| Crystal | Symmetry | System | Method | Remark | Result |
|---|---|---|---|---|---|
| Cs2AuP | Cmcm | - | HSE | - | calculated lowest direct bandgap 1.454 eV; G_H 4.87 GPa; Young's modulus E in the Hill approximation 13.34 GPa; Poisson's ratio (Hill) 0.371; aggregate compressional wave velocity V_P 2.030 km/s; transverse sound velocity v_t of the polycrystalline aggregate 0.920 km/s |
| Pt3Co7 | Amm2 | - | GGA-PBEsol | - | net magnetic moment μ 1.28 μ_B/atom |
| Sr3Ga2As4 | C2/c | (100) plane strained biaxially by +1.6% | GGA-PBEsol | - | m_e* 0.31 m_e |
| titanium disulphide (TiS2) | P42/nmc | - | rVV10 | - | G_H 11.83 GPa; Young's modulus E in the Hill approximation 30.64 GPa; elastic stiffness constant C11 68.03 GPa; elastic stiffness constant C12 10.33 GPa; elastic stiffness constant C13 13.51 GPa |
| RhCu2Al4 | Cmmm | - | MACE-MPA-0 (machine-learned potential) | - | lowest ω_opt(Γ) (< 0 if imaginary) 84.27 cm⁻¹ |
| Ru2IrO6 | P-3m1 | - | r²SCAN | - | formation enthalpy -0.84 eV per atom |
| Sr2PtAuAl12 | I4/mmm | - | AM05 | - | calculated band gap 0.00 eV |
| InAl3P3Sb | Pmm2 | +1% uniaxial strain parallel to [001] | rSCAN | - | m_e* 0.30 m_e |
| NiAu5 | C2/m | - | PET-OMat-S (machine-learned potential) | - | mean atomic volume 16.8 Å³/atom |
| Al6Te2Se3S | P3m1 | - | rev-vdW-DF2 | - | D_calc 3.586 g/cc; mean nearest-neighbor separation 2.515 angstrom; lattice parameter a 3.847 angstrom; lattice constant c 24.78 angstrom; mean Al-site bond distance (CN = 4) 2.537 angstrom |
| Cr3Se4 | P-1 | - | TM | - | net magnetic moment μ 0.00 μ_B/atom |
| β-manganese(II) pyrovanadate | C2/m | (001) plane strained biaxially by -2.4%, remaining dimensions unchanged | HSE | without LO-TO splitting | highest-frequency Γ mode without LO–TO splitting 944 cm⁻¹ |
| In4P2BiSb | Pmm2 | -0.5% uniaxial strain parallel to [100] | GGA-PBEsol | - | mean atomic volume 30.2 Å³/atom |
| Ta3Co3Al2 | R32 | - | MACE-MPA-0 (machine-learned potential) | - | mean atomic volume 14.5 Å³/atom |
| PbHg5Se6 | C2/m | - | r²SCAN | - | lowest ω_opt(Γ) (< 0 if imaginary) -37.74 cm⁻¹ |
| Lu2RhCuGe4 | Amm2 | -2% uniaxial strain along [010] | r²SCAN | - | lattice parameter a 4.291 angstrom; cell length b 3.879 angstrom; lattice constant c 17.29 angstrom; D_calc 9.316 g/cc; mean nearest-neighbor separation 2.533 angstrom; distance from lutetium to the closest atom in its first coordination shell 2.999 angstrom |
| Ag2TeBr6 | R-3 | - | rev-vdW-DF2 | - | elastic stiffness constant C33 21.70 GPa; elastic stiffness constant C44 6.87 GPa; Poisson's ratio (Hill) 0.315 |
| Ni3Cu3Ga2 | Pmmm | +1.5% biaxial strain in the (010) plane | HSE | - | calculated band gap 0.00 eV |
| C6H4ClNO2 | P-1 | - | HSE06+D3 | doubtful | harmonic mean of the directional hole effective masses 4.460 m_e |
| HfVSi4C6 | Cm | - | HSE | doubtful: it includes the strain energy of another functional's geometry | formation enthalpy -0.09 eV per atom |
| Rb2CaMgSb2 | P-4m2 | - | mBJ | - | m_e* 0.25 m_e |
| Rh3Cu2 | R-3m | - | optB86b-vdW | - | mean density of states in a window of roughly ±0.2 eV centred on E_F 1.069 states/eV per atom |
| TaMoCo8Al2 | P3m1 | - | GGA-PBEsol | without LO-TO splitting | highest-frequency Γ mode without LO–TO splitting 409 cm⁻¹ |
| Ag7Pt2 | I4/mmm | - | EAM (force field) | without LO-TO splitting | highest-frequency Γ mode without LO–TO splitting 177 cm⁻¹ |